DFT results

Cr3Ga2 (space group P4/mbm) by MACE-MPA-0 (machine-learned potential) (remark: not the ground state) -> mean atomic volume 14 Å³/atom
Nb2NiAl3 (space group P63/mmc), -2.4% isotropic strain within the (10-10) plane by r2SCAN -> mean atomic volume 14 Å³/atom